r2SCAN run on Y2CoPt in Amm2 finished: energy of formation = -0.7 eV/atom
r2SCAN run on Pt8RhLa3 in R-3m, no. 166 finished: energy of formation = -1.0 eV/atom
r2SCAN run on dicalcium stannide (Ca2Sn) in P6_3/mmc, no. 194 finished: energy of formation = -0.7 eV/atom
r2SCAN+U+rVV10 run on CuRb2Cl3F in Amm2, no. 38 finished: energy of formation = -1.8 eV/atom
r2SCAN+rVV10 run on Mg(N3)2·6H2O in Fmmm, no. 69 finished: energy of formation = -0.8 eV/atom
r2SCAN run on Sm-type yttrium finished: energy of formation = 0.0 eV/atom
r2SCAN run on In3Mg13 in Amm2, no. 38 finished: energy of formation = 0.0 eV/atom
r2SCAN run on GaAg8Mg2 in C2/m, no. 12 finished: energy of formation = -0.1 eV/atom